DFT (PBEsol) gives TlAsPb$_2$N$_4$ (No. 82) (at 4 GPa) a V/N of 15.6 Å^3/atom.
MACE-MPA-0 (machine-learned potential) gives MgZnAl$_4$O$_8$ (No. 216) a bulk modulus B$_0$ of 192 GPa.
GFN1-xTB (tight binding) gives Al3PAs2 (Imm2) (remark: without LO-TO splitting) a maximum zone-center phonon frequency (no LO-TO splitting) of 404 cm⁻¹.
DFT (PBEsol) gives WReO$_6$ (No. 123) (remark: doubtful) a formation energy from the elements of -1.92 eV/atom.
PBE+U predicts that Ba$_2$SnTiO$_6$ (No. 123) (started as Pmmm) has a ΔE relative to P4/mmm of 0.00 meV/atom.
PBE+D3(BJ) gives W4S7Te (Cm) (+0.8% uniaxial strain along [100]) a V/N of 18.5 Å^3/atom.
GW (G0W0@PBE) predicts that Ga$_3$P$_2$As (No. 156) (at 2 GPa) has a calculated E$_g$^dir of 1.978 eV.
DFT-LDA predicts that TaMoS$_2$Se$_2$ (No. 156) (at 4.5 GPa) has a density of states within about 0.2 eV of the Fermi energy of 0.446 states/eV per atom.
DFT (PBE) gives RuRh (No. 5) (+0.5% biaxial strain in the (010) plane) a density of states within about 0.2 eV of the Fermi energy of 0.992 states/eV per atom.
PET-OMAD-S+D3(BJ) (machine-learned potential) gives CuAu-ordered InGaSb2 (P-4m2) (-2% biaxial strain in the (001) plane) a V/N of 29.8 Å^3/atom.
DFT (PBE) gives ZnCdSn$_2$O$_6$ (No. 8) (-2.25% uniaxial strain along [001]) a V/N of 13.9 Å^3/atom.
DFT (PBEsol) gives CdZn$_2$O$_3$ (No. 119) (+1.5% biaxial strain in the (001) plane, other dimensions held) an energy relative to the unstrained structure of 4.370 meV/atom and a mean in-plane normal stress in the tension-positive convention of 3.716 GPa.
DFT (PBE) predicts that BaPbSn2O6 (P4/mmm) (-3% uniaxial strain along [110], other dimensions held) has an average nearest-neighbor distance of 2.215 angstrom, a shortest Sn–neighbor distance in the first coordination shell of 2.049 angstrom and a largest Sn–ligand distance in the first coordination shell of 2.100 angstrom.
DFT (PBE) gives CoAu$_2$Cu (No. 12) a density of states within about 0.2 eV of the Fermi energy of 0.955 states/eV per atom, an average Fermi velocity of 2.733 10⁵ m/s, a degree of spin polarisation around E$_F$ of -70.92 % and a maximum site-projected spin moment of 1.740 Bohr magnetons.
GFN1-xTB (tight binding) gives WSi$_3$C$_4$ (No. 156) (remark: doubtful: the cell is unstable against strain in DFT) an elastic constant C$_{44}$ of 68.14 GPa, a ν (Hill average) of 0.307, a longitudinal sound velocity v$_l$ (polycrystalline) of 7.338 km s⁻¹, a shear sound speed (polycrystalline) of 3.870 km s⁻¹ and a Debye temperature Θ$_D$ from the average sound velocity of 564.8 K.
DFT (PBE) gives HfZrSe$_4$ (No. 65) a V/N of 26.8 Å^3/atom.
DFT (PBEsol) predicts that ScInN$_2$ (No. 123) has a bulk modulus B$_0$ of 194 GPa.
rev-vdW-DF2 predicts that W4Se7Te (P3m1) (+3% biaxial strain in the (0001) plane) has a calculated bandgap of 0.35 eV.
PET-OMat-S (machine-learned potential) predicts that LiZrTa (No. 194) has a bulk modulus B$_0$ of 92 GPa.
r2SCAN meta-GGA gives MoGa$_4$ (No. 71) a calculated bandgap of 0.00 eV.
DFT (PBE) predicts that Sr$_2$RuNbO$_6$ (No. 123) (+2% uniaxial strain along [001], other dimensions held) has a calculated bandgap of 0.00 eV.
rigid-ion Morse (force field) predicts that BaSrTi2O6 (R3m) (remark: doubtful) has a V/N of 12.5 Å^3/atom.
PET-OMat-S (machine-learned potential) gives MnZn3 (P-6m2) (remark: not the ground state) a ΔE relative to P63/mmc of 74.21 meV/atom.
PW91 predicts that FeAl (No. 221) has a bulk modulus B$_0$ of 178 GPa. When it is measured, the bulk modulus is 150 GPa (B2).